## clean NiSi(010) slab (Miller indices referred to the Pnma cell with b shortest), Nb atom (in Cl3Nb; bonded to 3 Cl, and to 4 Si and 4 Ni of the surface) of reacted NbCl5 (split into Cl3Nb (on Ni and Si), Cl (on Si) and Cl (on Ni and Si)), surface concentration Γ = 0.89 nm⁻²
r2SCAN ΔSCF on r2SCAN+rVV10 geometries results
remark: not checked against measurements; the thin slab distorts; the surface is metastable, as it has a lower form; other products may be lower; less sure for a transition metal in a compound
core-level Nb 3d5/2 binding-energy shift (relative to Nb bonded to 5 Cl in gaseous NbCl5, after adding the adsorbate-free surface's work function): -6.42 eV
initial-state part of the Nb 3d5/2 shift (relative to Nb bonded to 5 Cl in gaseous NbCl5, after adding the adsorbate-free surface's work function): -3.09 eV
final-state (screening) part of the Nb 3d5/2 shift (relative to Nb bonded to 5 Cl in gaseous NbCl5, after adding the adsorbate-free surface's work function): -3.33 eV